DFT results

Ag<sub>3</sub>HfBr<sub>2</sub>F<sub>6</sub> (space group C2/m, #12) / r2SCAN / quadrupole coupling size (Br): 185 MHz / highest NQR line (Br): 95.4 MHz
ScZr2Te4 (space group C2/m) / r²SCAN+rVV10 / quadrupole coupling size (Zr): 18.5 MHz / highest NQR line (Zr): 5.49 MHz
LuTc<sub>4</sub>Ge<sub>2</sub> (space group Cmmm, #65) / r2SCAN / quadrupole coupling size (Ge): 15.8 MHz / highest NQR line (Ge): 2.62 MHz
GdZnInSe<sub>3</sub> (space group Cmcm, #63) / r²SCAN+rVV10 / quadrupole coupling size (Zn): 9.16 MHz / highest NQR line (Zn): 2.71 MHz / field gradient Vzz (In): -1.35 ×10²¹ V/m² / field gradient's asymmetry (In): 0.86 / quadrupole coupling size (In): 25.2 MHz / highest NQR line (In): 3.94 MHz